hexagonal Mn3Ru3SiAs2 [P-62m, no. 189] | r²SCAN | ΔHf: -0.5 eV per atom
Mn2Fe7Co8B2 [Cmmm] | PBE | ΔHf: -0.1 eV per atom
orthorhombic SrFe2O4 [Cmcm, no. 63] | r²SCAN+U | ΔHf: -2.1 eV per atom
tetragonal RbNaZrF6 [P4/nmm, no. 129] | PBEsol | ΔHf: -3.4 eV per atom
orthorhombic Tl2FeF5 [Cmc2_1, no. 36] | PBE | ΔHf: -2.0 eV per atom
YMg2Ga [Cmcm] | r²SCAN | ΔHf: -0.4 eV per atom
orthorhombic Ba2ZnAs2 [Ibam, no. 72] | HSEsol | ΔHf: -1.1 eV per atom
tetragonal Sc2Ir5BeB2 [P4/mbm, no. 127] | r²SCAN | ΔHf: -0.9 eV per atom
tetragonal CsAg2NbO4 [I-42m, no. 121] | HSE06 | ΔHf: -1.6 eV per atom
orthorhombic TaMnCo2B6 [Amm2, no. 38], spin-paired calculation | r²SCAN | ΔHf: -0.3 eV per atom
orthorhombic Y3Co6Sn5 [Immm, no. 71] | PBE | ΔHf: -0.3 eV per atom
tetragonal ordered W0.5Mo0.5Re [P4/mmm, no. 123] | PBE | ΔHf: 0.1 eV per atom